Within r2SCAN meta-GGA, interstitial vanadium next to a Co vacancy in CoSi$_{2}$ (space group No. 225) (in a hole beside the vacant site) (remark: not checked against measurements) is found to have a formation energy referenced to V substituting for Co of -1.35 eV, a relative formation energy of V (most stable site = 0) under extreme Co-rich conditions, at which a native defect forms at no energy cost of 1.46 eV, a relative formation energy of V (most stable site = 0) under extreme Si-rich conditions, at which a native defect forms at no energy cost of 0.53 eV and a defect formation energy relative to the lowest-energy V site, with chemical potentials halfway between their extremes of 0.99 eV.